AlCuMg3PtY3 (P3), neutral native Pt interstitial (Pt(i)), 27-atom simulation cell, with respect to the elemental phases by DFT-PBEsol → ΔE_f -1.01 eV
Pt3TeS2Se3 (P3m1), neutral Se vacancy (site 1 of 3), 36-atom cell, from the pure elements by optB88-vdW (remark: doubtful: it includes the strain energy of another functional's geometry) → ΔE_f 1.33 eV
ordered Mg0.5Zn0.5S0.875Se0.125 (Pm), neutral Zn-site vacancy (V(Zn)) (site 3 of 4), 32-atom simulation cell, with respect to the elemental phases by hybrid DFT (HSE06) → ΔE_f 4.88 eV
Rh2SnY (P4/mmm), neutral Sn-site vacancy (V(Sn)), 32-atom simulation cell, with respect to the elemental phases by DFT-PBEsol → ΔE_f 1.75 eV
Mg3Rh2Y3Zn (P31m), neutral O in an interstitial position (O(i)), 27-atom simulation cell, with respect to the elemental phases by MACE-MPA-0 (machine-learned potential) → ΔE_f -4.27 eV
AuSb2Sn3 (I4/mmm), neutral Sb-site vacancy (V(Sb)), 30-atom simulation cell, with respect to the elemental phases by DFT-PBEsol → ΔE_f 0.55 eV
Au3Ba2GeZn4 (P-4m2), neutral Au on the Zn site (Au(Zn)) (site 1 of 3), 30-atom simulation cell, with respect to the elemental phases by r²SCAN+SOC (remark: doubtful: it includes the strain energy of another functional's geometry) → ΔE_f -0.09 eV
Cd6SSeTe4 (P3m1), neutral Se on the Te site (Se(Te)) (site 1 of 4), 36-atom simulation cell, with respect to the elemental phases by N12 (remark: doubtful: it includes the strain energy of another functional's geometry) → ΔE_f -0.28 eV
Pb6CdSnS8 (P2/m), neutral S vacancy (next to 1 Cd and 5 Pb), 32-atom cell, from the pure elements by DFT-PBEsol → ΔE_f 2.15 eV
Ba8Sb5Te (I-4), neutral Te on the Sb site (Te(Sb)) (site 1 of 2), 28-atom simulation cell, with respect to the elemental phases by PET-OMAD-S (machine-learned potential) → ΔE_f -1.86 eV
AlAs3In5Sb3 (Pm), neutral In-site vacancy (V(In)) (site 1 of 5), 24-atom simulation cell, with respect to the elemental phases by PET-OMat-S (machine-learned potential) → ΔE_f 2.47 eV
ordered Hf0.5Ti0.5Al2 (F-43m), neutral Ti on the Hf site (Ti(Hf)), 48-atom simulation cell, with respect to the elemental phases by OFR2 (remark: doubtful: it includes the strain energy of another functional's geometry) → ΔE_f 0.40 eV
BrLa5Sb3 (P63/mcm), neutral Sb on the Br site (Sb(Br)), 36-atom simulation cell, with respect to the elemental phases by DFT (r2SCAN) → ΔE_f 1.64 eV
PbCdSn2Te4 (P2/m), neutral Sn vacancy (site 1 of 2), 32-atom cell, from the pure elements by hybrid DFT (HSE06) (remark: doubtful: it includes the strain energy of another functional's geometry) → ΔE_f 0.91 eV
AgZn4 (I4/mmm), neutral Zn-site vacancy (V(Zn)) (next to 12 Zn), in the silver-rich limit, using a cell of 25 atoms by r²SCAN+D3(BJ)-ATM (remark: doubtful) → ΔE_f 0.43 eV
La2MgSn9 (P4/mmm), neutral Mg on the Sn site (Mg(Sn)) (site 2 of 4), 24-atom simulation cell, with respect to the elemental phases by DFT-PBEsol → ΔE_f 0.28 eV
CGe8Sn5 (Cm), neutral Ge-site vacancy (V(Ge)) (site 3 of 8), 42-atom simulation cell, with respect to the elemental phases by DFT (r2SCAN) (remark: doubtful) → ΔE_f 1.16 eV
Ti4AlC2S (P-6m2), neutral Al vacancy, 32-atom cell, from the pure elements by DFT-PBEsol → ΔE_f 3.00 eV
Au4GaLa2Si3 (P-4m2), neutral La-site vacancy (V(La)), 30-atom simulation cell, with respect to the elemental phases by optB86b-vdW (remark: doubtful: it includes the strain energy of another functional's geometry) → ΔE_f 4.62 eV
AuV (P4/nmm), neutral Au-site vacancy (v(Au)), in the vanadium-rich limit, using a cell of 32 atoms by MS-PBEl (remark: doubtful: it includes the strain energy of another functional's geometry) → ΔE_f 1.63 eV
Se2TeZn3 (C222), neutral H in an interstitial position (H(i)), 24-atom simulation cell, with respect to the elemental phases by PET-OMat-S (machine-learned potential) → ΔE_f 1.72 eV
CoPd6Zn (P4/mmm), neutral Co-site vacancy (V(Co)), 32-atom simulation cell, with respect to the elemental phases by r²SCAN+rVV10 (remark: doubtful: it includes the strain energy of another functional's geometry) → ΔE_f 1.38 eV
Hf2Mg3N6Ta (C2/m), neutral Mg-site vacancy (V(Mg)) (site 1 of 2), 36-atom simulation cell, with respect to the elemental phases by DFT (r2SCAN) → ΔE_f 1.63 eV
ordered InP0.875As0.125 (Pmmm), neutral Li in an interstitial position (Li(i)), 32-atom simulation cell, with respect to the elemental phases by r²SCAN+D3(BJ) (remark: doubtful: it includes the strain energy of another functional's geometry) → ΔE_f -0.85 eV